DFT results

At the one-shot HSE06 on r2SCAN+rVV10 orbitals and geometries level, a free-standing (111) film of 6 cation layers cut from polar orthorhombic (Pca21) ZrO2 (polar axis c, 1×2 cell, with 2 × (OH⁻ added on the positive face and H⁺ added on the negative face), doped with 2 Al for Zr and 1 O vacancy per 92 Å² cell, dopants in the outermost cation layer at the polarization's positive face) (remark: the same calculation in r2SCAN+rVV10 missed its lab check; includes a lasting rearrangement of the host) shows a ΔE_seg vs. mid-slab site (< 0 if segregation is favored) of -1.410 eV per Al. According to PBEsol on r2SCAN+rVV10 geometries, an m-HfO2 (-111) slab in vacuum (P21/c, 6 cation layers) (with 2 H2O taken up on each face, doped with 2 Al for Hf and 1 O vacancy per 44 Å² cell, dopants in the outermost cation layer) (remark: the same calculation in r2SCAN+rVV10 missed its lab check; includes a lasting rearrangement of the host) has a ΔE_seg vs. mid-slab site (< 0 if segregation is favored) of -1.009 eV per Al.